Calculated properties

Formula  Space group  Case  Functional  Distance from the Na atom to its nearest neighbour, P (charge -1) [Å]  Displacement of the Na atom from the lattice site (charge -1) [Å]  Distance from the Na atom to its nearest neighbour, P (charge -2) [Å]  Displacement of the Na atom from the lattice site (charge -2) [Å]
InAlP2  P-4m2, #115  Na_Al  DD-RSH-CAM  2.63  0.23  2.61  0.03